First-principles data

Within r2SCAN and r2SCAN+rVV10, aluminum thiophosphate (P4̄2c) is found to have a maximum polar LO phonon wavenumber of 599 1/cm.
Within PBEsol on HSE06 bands, conduction electrons in gahnite (zinc aluminate) is found to have a total DOS mass m_d* at room temperature of 0.37 m₀, an effective density of states (300 K) of 0.57 ×10¹⁹ per cm³, a modelled thermoelectric power at 1 × 10¹⁸ carriers/cm³ and 300 K of -320 μV K⁻¹, a calculated maximum power factor S²σ at room temperature of 7.1 μW/(cm K²), a high-frequency relative permittivity of 3.10 and a static relative permittivity of 8.4.
Within r2SCAN+rVV10, Cs2CoSe2 (Ibam) is found to have a V/N of 34.2 Å³ per atom.
Within r2SCAN and r2SCAN+rVV10, AlK₃Cs₆Sb₄ (P6₃/mmc) is found to have a static dielectric constant of 10.6.
Within r2SCAN meta-GGA, 3R β-copper thiocyanate (R3m) is found to have an rms displacement of Cu along c at 298 K of 0.105 Å, a Cu RMS displacement ⊥ c at 298 K of 0.161 Å, an rms displacement of C along c at 298 K of 0.099 Å, a C RMS displacement ⊥ c at 298 K of 0.144 Å, an rms displacement of N along c at 298 K of 0.098 Å and a N RMS displacement ⊥ c at 298 K of 0.179 Å.
Within r2SCAN+rVV10, BiInSe3 (R3m) is found to have a mean phonon frequency ⟨ω⟩ for Bi atoms of 77 1/cm, a mean phonon frequency ⟨ω⟩ for In atoms of 103 1/cm and a mean phonon frequency ⟨ω⟩ for Se atoms of 128 1/cm.
Within HSE06 hybrid DFT, CrMg₂SrN₄ (Pmn2₁) is found to have a high-frequency relative permittivity of 5.18, an index of refraction (n) of 2.28, a Δn of 0.044, a normal-incidence reflectivity from ε_∞ of 0.152 and an electronic part of the polarisability (α_el) of 15.2 Å³ per formula unit.
ZnNa₂S₂ (Ibam) was studied in r2SCAN meta-GGA, where its root-mean-square displacement of Na along one axis at 0 K equals 0.077 Å, its root-mean-square displacement of Zn along one axis at 0 K equals 0.049 Å and its root-mean-square displacement of S along one axis at 0 K equals 0.058 Å.
Within HSE06 + SOC, valence-band holes in lithium strontium aluminum fluoride (P3̄1c) (remark: The holes are so heavy that they may hop rather than move in bands, which the calculation assumes) is found to have a thermoelectric power at 900 K and a carrier density of 1e+18 cm⁻³ of 966 μV K⁻¹, a thermoelectric power at 900 K and a carrier density of 1e+19 cm⁻³ of 769 μV K⁻¹, a thermoelectric power at 900 K and a carrier density of 1e+20 cm⁻³ of 570 μV K⁻¹ and a thermoelectric power at 900 K and a carrier density of 1e+21 cm⁻³ of 372 μV K⁻¹.
full-Heusler Fe2NbAl (Fm-3m) was studied in r2SCAN meta-GGA, where its mean phonon frequency ⟨ω⟩ for Fe atoms equals 250 1/cm, its mean phonon frequency ⟨ω⟩ for Nb atoms equals 217 1/cm and its mean phonon frequency ⟨ω⟩ for Al atoms equals 334 1/cm.
Within r2SCAN+U and HSE06, Ga₂MnTeO₈ (Cmmm) is found to have a maximum polar LO phonon wavenumber of 825 1/cm.
Within r2SCAN + SOC, ordered CdTe₀.₅Se₀.₅ (P4̄m2) (remark: The undoped crystal's own electrons and holes change the coefficient by 10 μV/K or more up to 10¹⁸ per cm³ at 900 K, and the second set's often at heavier doping and lower temperature too. Those values hang on the gap, and on giving electrons and holes the same relaxation time. r2SCAN usually makes a gap too narrow. HSE06 gives these bands a gap of 1.11 eV) is found to have an intrinsic Seebeck coefficient at 600 K of -479 μV K⁻¹ and an intrinsic Seebeck coefficient at 900 K of -318 μV K⁻¹.
Conduction electrons in SnGe₂F₆ (C2/c) was studied in r2SCAN + SOC, where its thermoelectric power at 900 K and a carrier density of 1e+18 cm⁻³ equals -711 μV K⁻¹, its thermoelectric power at 900 K and a carrier density of 1e+19 cm⁻³ equals -513 μV K⁻¹, its thermoelectric power at 900 K and a carrier density of 1e+20 cm⁻³ equals -317 μV K⁻¹ and its thermoelectric power at 900 K and a carrier density of 1e+21 cm⁻³ equals -136 μV K⁻¹.
Within r2SCAN meta-GGA, BaSrNF (R3m) is found to have a maximum polar LO phonon wavenumber of 481 1/cm.
Within r2SCAN+rVV10, CdCuAgGeSe₄ (I4̄) (remark: without LO-TO splitting) is found to have a highest phonon wavenumber at q = 0 (without LO–TO splitting) of 266 1/cm.
Within r2SCAN meta-GGA, CdRh2O4 (Fd-3m) is found to have a mean longitudinal optical phonon energy of 53 meV.